Calculated properties

Compound & Space group & Case & Theory & Volume [Å³ per atom] \\
\hline
MoPt3 & Pm-3m & - & EAM (force field) & 15 \\
Nb2PB & P63/mmc & - & PBEsol & 14 \\
Pt$_{2}$B & P4/mmm & - & MACE-MPA-0 (machine-learned potential) & 13 \\
Fr2ZnCdAs2 & P-6m2 & 1 + 1 superlattice & PET-MAD-S 1.6 (machine-learned potential) & 34 \\